[DFT (r2SCAN)] Hf2OsH2 [I4/mmm, no. 139]: states at Fermi level with spin-orbit coupling = 0.12 per eV per atom, cohesive energy with spin-orbit coupling = 5.56 eV/atom
[DFT (r2SCAN)] Mn3Pd12Ga [P4/mmm, no. 123]: net magnetic moment = 0.92 μB/atom
[r2SCAN+rVV10] C14H15BrINO2 [P-1, no. 2]: nearest neighbours (C–I) = 2.10 Å
[r2SCAN+rVV10] SrBi5 [Cmmm, no. 65]: states at the Fermi level = 0.48 per eV per atom
[DFT (r2SCAN)] LaMg2InGe [I4mm, no. 107]: mean Bader charge (La) = 1.39 e, mean Bader charge (Mg) = 1.45 e, mean Bader charge (In) = -2.03 e, mean Bader charge (Ge) = -2.26 e
[hybrid DFT (HSE06)] NaCaCeCl6 [P-31c, no. 163]: sizes of the largest moments within atomic spheres (Ce) = 0.98 μB
[DFT (r2SCAN)] TaPd2Cu [Pmmn, no. 59]: mean interband ε2 from 800 to 2500 nm = 22
[DFT (r2SCAN)] MgPd2Au [Fm-3m]: elastic constant (C11) = 138 GPa, elastic constant (C12) = 139 GPa, elastic constant (C44) = 71.9 GPa
[DFT (r2SCAN)] Na3CuO2 [Ibam, no. 72]: mean Bader basin volume (Na) = 8.5 Å³, mean Bader basin volume (Cu) = 19.1 Å³, mean Bader basin volume (O) = 18.0 Å³
[DFT (r2SCAN)] Ni12ZnSb3 [P4/mmm, no. 123]: bulk modulus = 188 GPa
[r2SCAN+U] CsV(SO4)2 [R-3, no. 148]: nearest neighbours (S–O) = 1.45 Å, nearest neighbours (V–O) = 2.01 Å, nearest neighbours (Cs–O) = 3.10 Å
[DFT (r2SCAN)] IrO3 [P6322, no. 182]: electrons per atom (filled shells, Ir 5d) = 6.2, band centre from the Fermi level (filled shells, Ir 5d) = -5.34 eV, electrons per atom (filled shells, O 2p) = 4.7, band centre from the Fermi level (filled shells, O 2p) = -4.30 eV